When L12 Pt3Zn (space group Pm-3m) (relaxed using the r2SCAN functional) is calculated with r²SCAN + Boltzmann transport with a constant mean free path (remark: this method missed its lab check), the apparent Hall density at T = 295 K based on the magnitude of the average RH is 10.2 ×10²² cm⁻³ and the Hall mobility at 295 K divided by the mean free path in nm is 0.918 cm²/Vs.
We ran transition-state theory on rev-vdW-DF2//r²SCAN+rVV10 on the reaction SiHCl3 → SiHCl2* + Cl* (opening one of the surface's Si-Si bonds) on Si(100)-(2×1), with one Cl on each dimer atom (1.18 nm² cell, gas at 10 Pa) (remark: this method missed its lab check on sticking probabilities; a higher saddle may lie on the way; an unconfirmed saddle; with estimated vibrations) and found that its log k (base 10, k in s⁻¹) for the surface reaction from the adsorbed state at 250 °C is -18.2.
When the reaction Mo((CH3)3CN)2(N(CH3)2)2(g) + 6 HCHO(g) → Mo(s) + 4 C2H2(g) + 4 HCN(g) + 6 CO(g) + 15 H2(g) is calculated with RPBE//rev-vdW-DF2 (remark: this method missed its lab check, putting depositions too far uphill), the ΔE_rxn (electronic) is 20.06 eV, the ΔG at 200 °C with each gas at 1 bar is 2.11 eV, the ΔG at 300 °C with each gas at 1 bar is -0.89 eV and the ΔG at 400 °C with each gas at 1 bar is -3.92 eV.
We ran optB88-vdW//rev-vdW-DF2 on Ir(PF3)4 on the Si-terminated IrSi(011) surface (axes b < a < c) (remark: the same calculation in rev-vdW-DF2 missed its lab check; some starts fell apart, so it may be short-lived) and found that its formation energy ΔEf with respect to solid iridium and gaseous HF, PH3 and H2 is -9.35 eV.
We ran r²SCAN on r²SCAN+rVV10 geometries on intact adsorbed InMe3 on bare Cu(111) slab (surface coverage 1.14 nm⁻²) (remark: at best metastable, as a reacted form is lower) and found that its electron work function (EWF) with adsorbate is 4.72 eV.
When monoclinic (P21/c) Hf0.5Zr0.5O2 with Al on 12.5% of the cation sites and compensating vacancies on 3.12% of the O sites (clamped to the polar phase's (001) plane at -2% biaxial strain, in its own lowest orientation, one quasi-random Hf14Zr14Al4O62 cell) is calculated with r²SCAN+rVV10 (remark: not checked against measurements), the εr^S (static, mean) is 18.1, the static εzz at fixed strain, z along the film normal, the long axis along z and the twofold axis normal to z is 15.4, the direction-averaged optical permittivity is 4.59, the smallest principal static relative permittivity, strain-clamped is 15.2, the second-largest principal static permittivity at constant strain is 18.1 and the highest principal static relative permittivity at constant strain is 21.0.
When tetragonal (P42/nmc) HfO2 doped with 12.5 at.% Ti (cation basis) (on a (001) polar-phase template at -2% epitaxial strain, in its own energetically favored orientation, one Hf28Ti4O64 quasirandom configuration) is calculated with r²SCAN+rVV10 (remark: not checked against measurements; the tetragonal cell is distorted, and is tetragonal only on average), the direction-averaged optical permittivity is 4.88.
We ran DFT-HSE06 on ScNi (space group Pm-3m) (relaxed using the r2SCAN functional) and found that its product of bulk resistivity and electron mean free path, ρ₀λ, for constant mean free path is 7.19 ×10⁻¹⁶ Ω m².
We ran DFT-HSE06 on a W(110)/a-HfO2/W(110) stack with 6.2 additional O atoms per nm² (interface number 2) (remark: one small model of the interface; this method failed its lab check on electron barriers) and found that its barrier for holes between the metal Fermi level and the oxide valence band edge is 4.22 eV.
We ran ωB97M-V//ωB97X-D3(BJ) on gaseous BH(OiPr)⁻ (anion of: hydrido(isopropoxo)boron) and found that its spin multiplicity of the ground state is 1.
We ran HSE06 on r²SCAN geometries on an O atom (bonded to 3 In and 1 Zn; 3.23 Å from the defect) at an O vacancy holding one H (charge +1; as H on metal; the missing O was bonded to 3 In and 1 Zn; nearest metals In at 2.0 Å, In at 2.3 Å, In at 2.5 Å, Zn at 2.6 Å and Zn at 2.6 Å) in a-InZnO (In:Zn = 1:1) (remark: such values missed their lab check; a learned potential made the glass) and found that its electric quadrupole coupling constant C_Q of the O-17 nucleus is 2.23 MHz.
We ran r²SCAN+rVV10 on wurtzite GaN with Sc on 50% of the cation sites ((0001) film at -3% biaxial strain, one quasi-random Ga24Sc24N48 cell) and found that its effective coordination of Ga atoms is 4.0, its average bond length of Ga is 1.950 Å, its effective coordination of Sc atoms is 4.0, its average bond length of Sc is 2.064 Å, its effective coordination of N atoms is 3.9 and its average bond length of N is 1.999 Å.
We ran r²SCAN-D4//ωB97X-D3(BJ) on the gas-phase dissociative ionization e⁻ + SbCl2(NHMe) → SbCl(NHMe)⁺ + Cl + 2 e⁻ (remark: not checked against measurements) and found that its thermochemical onset at 0 K is 10.50 eV.
We ran ωB97M(2)//PBE0-D3(BJ) on gaseous RuF (remark: spin-orbit coupling is treated only roughly) and found that its energy of the sextet relative to the quartet is 25.6 kJ/mol and its energy of the BS doublet above the quartet is 59.9 kJ mol⁻¹.
When the reaction ZrCp(NMe2)3 → Zr(C5H5)(NMe2)2* + NMe2* (ZrCp(NMe2)3 = (cyclopentadienyl)tris(dimethylamido)zirconium) on a-HfO2 slab with 6.7 surface OH per nm² (1.19 nm² surface unit cell, gas-phase pressure of 10 Pa) is calculated with transition-state theory on r²SCAN+rVV10 (remark: this method missed its lab check on sticking probabilities; a lower path may exist; includes a rearrangement of the surface; one patch of a glass that a learned potential made; the product can fall back, so it assumes a further step that takes 1 s; the saddle may be that of another motion; with estimated vibrations), the log10 of the net rate per site in s⁻¹ at 150 °C, ignoring competing reactions is -15.1, the log10 of the net rate per site in s⁻¹ at 250 °C, ignoring competing reactions is -14.5, the log10 of the net rate per site in s⁻¹ at 350 °C, ignoring competing reactions is -15.1 and the log10 of the net rate per site in s⁻¹ at 450 °C, ignoring competing reactions is -15.6.
We ran PBEsol ΔSCF on r²SCAN+rVV10 geometries on a C atom (bonded to 2 C and O) of intact adsorbed acetylacetone (enol) on adsorbate-free Ge(100) with buckled Ge-Ge dimers in a p(2×2) arrangement (surface coverage 0.78 nm⁻²) (remark: less sure, as electrons probably drifted into a level that the hole pulls down) and found that its C 1s core ionization energy (relative to the vacuum level of the surface with no adsorbate, calibrated using one experimental peak) is 290.37 eV.
We ran DFT-r2SCAN on interstitial O in a non-crystalline In-Ga-Zn mixed oxide (In:Ga:Zn = 1:3:6 by moles of metal) (at a site where it rests at charge 0 as a peroxide ion, with O bonded to Ga at 1.93 Å, Ga at 1.95 Å, and O bonded to Zn at 1.97 Å, Zn at 2.05 Å) (remark: a learned potential made the glass; not checked against measurements, and a related check on crystals missed; a single hole may be bound too weakly; one site in one model; includes a lasting rearrangement of the glass) and found that its U_eff is 0.12 eV.
When the reaction BuPO3H2 → O2P(OH)Bu* + H* (by O-H scission; BuPO3H2 = butylphosphonic acid) on amorphous MoO3 with 4.1 OH/nm² (model of the native oxide on Mo) (1.46 nm² surface unit cell) is calculated with rev-vdW-DF2//r²SCAN+rVV10 (remark: not checked against measurements; one patch of a glass that a learned potential made; the path is probably at a poor site), the energy change of reaction from isolated reactants to adsorbed products is -1.25 eV.
When D022-TiGa3 (space group I4/mmm) is calculated with DFT-r2SCAN (remark: not checked against measurements), the contribution of open sheets to the total Fermi surface area is 72 % and the fraction of the total Fermi surface area in closed hole pockets is 27 %.
When the N vacancy at the threading screw (c-type) dislocation in AlN (space group P63mc) (Burgers vector [0001], line along [0001], lowest core structure found, one defect per 10.0 Å of line) is calculated with DFT-r2SCAN (remark: this method missed its lab check in Si), the binding energy to the dislocation in charge state +1 (positive = attractive) is 3.65 eV, the binding energy to the dislocation in charge state 0 (positive = attractive) is 4.55 eV and the binding energy to the dislocation in charge state -1 (positive = attractive) is 5.95 eV.
We ran transition-state theory on r²SCAN+rVV10 on the reaction Mo(CO)6 → Mo(CO)5* + CO at a full inhibitor layer of acetic acid (bound by AcOH + OH* → C2H3O2* + H2O; 3.4 per nm²) on a-SiO2 slab with 4.1 surface OH per nm² (1.45 nm² surface unit cell, gas-phase pressure of 10 Pa) (remark: not checked against measurements; one patch of a glass that a learned potential made; the slab has a lower form; with estimated vibrations) and found that its log10 of the pre-exponential factor for the reaction from the adsorbed state in s⁻¹ at 250 °C is 12.5 and its log k (base 10, k in s⁻¹) for the surface reaction from the adsorbed state at 250 °C is -1.4.
We ran PBE0-D3(BJ)/SMD//B3LYP-D4 on HF-mediated Si–O bond hydrolysis in SiF3–OSiH3 (SiO2 cluster model) in water (plus 3 explicit H2O, etchant conc. 1 M, proceeding associatively on a path other than the lowest found) (remark: this method missed its lab check) and found that its Gibbs free energy barrier at 25 °C (largest rise from the reactants or any preceding minimum) is 54.6 kJ mol⁻¹.
We ran ωB97M-V/SMD//B3LYP-D4 with 12 explicit outer waters on the reaction of [Pd(H2O)4]²⁺ with C2H8N2 in water to give [Pd(C2H8N2)(H2O)2]²⁺ and 2 H2O (ligand, in any protonation state: ethylenediamine) (remark: this method missed its lab check; the method's mean absolute error on like measurements is 1.8 log units; a structure keeps a stray imaginary mode) and found that its decadic logarithm of the complexation constant at 25 °C is 24.3 and its ΔrG° at 25 °C is -138.6 kJ mol⁻¹.
When the reaction Ta(CH3)3Cl2(g) + 5 AlI3(g) → Ta(s) + 3 Al(CH3)I2(g) + 2 AlClI2(g) + 5/2 I2(g) is calculated with CCSD(T) with measured sublimation enthalpies, the enthalpy of reaction at 298 K is 3.50 eV.
When a Mo atom (bonded to 2 O at 2.11 to 2.19 Å and 7 Mo at 2.68 to 3.18 Å; in the electrode's outer plane) in a stack of amorphous Al2O3 layer contacted on both sides by Mo(110) is calculated with LAK ΔSCF on r²SCAN geometries (remark: atoms' shifts narrowly missed their lab check; one small model of the interface; the stack has a lower, rebuilt form), the Mo 3d5/2 binding energy relative to the Fermi level, calibrated to one measured line is 228.27 eV and the ΔBE (Mo 3d, vs. electrode-interior mean) is 0.15 eV.
When a Ga atom (bonded to 5 O at 1.86 to 2.19 Å) in InGaZnO4 quenched into the amorphous state at 270 K ps⁻¹ (defect-free, melt-quenched sample 2) is calculated with LAK on r²SCAN geometries (remark: such values missed their lab check; a learned potential made the glass), the quadrupole interaction constant C_Q of the ⁷¹Ga nucleus is 20.3 MHz.
We ran ωB97X-D3(BJ) on gaseous WF⁻ (quintet, anion of: tungsten monofluoride) and found that its W-F internuclear distance is 1.950 Å.
We ran RPBE ΔSCF on r²SCAN+rVV10 geometries on a Cl atom (bonded to Hf, and to Ru of the surface; one of 2 alike) of intact adsorbed HfCp2Cl2 on Ru(0001), with a quarter layer of O in hcp hollows (2×2) (coverage 0.99 per nm²) (remark: its lab check passed, but had no case like this) and found that its Cl 2p3/2 binding energy (referenced to the Fermi level, calibrated to one measured line) is 198.43 eV.
We ran harmonic transition-state theory on optB88-vdW//rev-vdW-DF2 on the process Mo(NH3)F4(a) → Mo(NH2)(HF)F3(a) on a β-Mo2N(001) slab terminated by Mo/N (remark: the same calculation in rev-vdW-DF2 missed its lab check on barriers) and found that its log₁₀ of the forward rate constant kf (s⁻¹) at 200 °C is 1.0, its log₁₀ of the forward rate constant kf (s⁻¹) at 300 °C is 2.9, its log₁₀ of the forward rate constant kf (s⁻¹) at 400 °C is 4.2 and its log10 kr (s⁻¹) for the reverse reaction at 300 °C is 10.1.
When F bound to the Al vacancy in CuAl2 (space group I4/mcm) (nearest neighbors of F: 2 Al) is calculated with DFT-r2SCAN, the F Bader charge is -1.00 e and the V_Bader(F) is 12.5 Å3.
We ran rev-vdW-DF2//r²SCAN+rVV10 on the reaction Ga(CH3CN)2* + 3 F* → Ga vacancy + GaF3(CH3CN)2(g) at a top Ga atom (originally bonded to 3 F and 2 O) on fluorine-passivated β-Ga2O3(010) with 11.6 fluorine atoms per nm² (surface unit cell of 1.37 nm²) (remark: not checked against measurements; a state may be metastable; the surface is metastable, as it has a lower form) and found that its etch product desorption energy is 4.07 eV.
We ran HISS + transition-state theory with a kT/h prefactor on V_N defect in the interface region of Si3N4 on Si(001) (2.1 Å into the amorphous Si3N4 from interface 1, total charge +2, reaction: H in the N vacancy → the vacancy + H on a nearby anion) (remark: one path at one site in one model; more than one step, with one saddle converged; not checked against measurements) and found that its log₁₀ of the forward reaction rate (s⁻¹) including zero-point energy at 125 °C is -12.1 and its log₁₀ of the forward reaction rate (s⁻¹) including zero-point energy at 400 °C is -1.7.